diffusion of H along the (11-23)[1-100] symmetric tilt GB in hcp Ru was studied in PBEsol (remark: the same calculation in r2SCAN missed its lab check), where its relative stability of substitutional H (energy above the lowest-energy H state there) equals 1.54 eV and its E(H_i) − E(most stable H state there) equals 0.00 eV.
H diffusion along the coincidence interface of Ir(111) with N-terminated WC-type TaN(0001) (matched at 16:13 surface cells, rotated by 13.9°, TaN strained by 2.7% and 2.7%) was studied in RPBE (remark: the same calculation in r2SCAN missed its lab check; an idealized interface), where its relative stability of substitutional H (energy above the lowest-energy H state there) equals 0.00 eV and its E(H_i) − E(most stable H state there) equals 0.52 eV.